Simulation summary

When GaAl2BN4 in I-4 is calculated with M05, the calculated smallest direct gap is 5.180 eV.